Computed values

| crystal | symmetry | method | remark | K0 [GPa] |
|---|---|---|---|---|
| tetragonal SrLa2ZnO5 | I4/mcm, tetragonal | SevenNet-l3i5 (machine-learned potential) | - | 102 |
| trigonal Li2BaCaAs2 | P-3m1, trigonal | DFT (LDA) | - | 48 |
| cubic lithium zinc phosphide (LiZnP) | F-43m, cubic | DFT-PBEsol | - | 71 |
| monoclinic Ba2Ga3Si3In2 | C2, monoclinic | PET-OMat-S (machine-learned potential) | - | 45 |
| tetragonal RuNiAgAl2 | I4mm, tetragonal | DFT-PBEsol | - | 166 |
| hexagonal LaNiSn | P63/mmc, hexagonal | DFT (r2SCAN) | doubtful: it relaxed to a cell whose proportions differ from the given one's by over 8% | 76 |
| tetragonal Pd5SiAs | P4/mmm, tetragonal | MACE-MPA-0 (machine-learned potential) | - | 160 |
| HfZrCr2Mo2 | Imm2 | PET-OMat-S (machine-learned potential) | - | 177 |
| tetragonal TiFe3Al2 | P4/mmm, tetragonal | PET-OMat-S (machine-learned potential) | - | 160 |
| trigonal Ag2TlGaO4 | P-3m1, trigonal | MACE-MPA-0 (machine-learned potential) | - | 104 |
| rhombohedral Cs2H6GeO6 | R-3, rhombohedral | DFT-PBEsol | - | 21 |
| orthorhombic CrAg5 | Cmmm, orthorhombic | DFT-PBEsol | - | 115 |